1. Ta5Sb4 (No. 87), DFT-r2SCAN optimised crystal structure: PBEsol mean Fermi velocity v_F 4.12 ×10⁵ m/s